Computed values

According to transition-state theory on rev-vdW-DF2//r2SCAN+rVV10, the reaction Hf(NMe2)4 → Hf(NMe2)3* + NMe2* (Hf(NMe2)4 = tetrakis(dimethylamido)hafnium) at a full inhibitor layer of aniline (bound by aniline → C6H6N* + ½ H2; 2.6 per nm²) on clean molybdenum (110) surface (at a gas pressure of 10 Pa, in a 1.54 nm² simulation cell) (remark: not checked against measurements; from a constrained structure, not a true saddle; with estimated vibrations) has a log k (base 10, k in s⁻¹) for the surface reaction from the adsorbed state at 250 °C of -22.0.
At the PBE0-D3(BJ) on r2SCAN+rVV10 geometries level, one H2 molecule in amorphous phase of GeS2 (bottleneck of one cell, d(center–nearest atom) = 2.27 Å in the unperturbed host, guest–host d_min = 2.56 Å for H···S) (remark: not checked against measurements; a learned potential made the glass; the top is approximate, as no saddle converged) shows an overall permeation barrier along the optimal minimum-energy path (MEP) through the glass, referenced to the isolated gas species of 0.25 eV and a percolation barrier for diffusion through the glass, measured from the deepest site of 0.40 eV.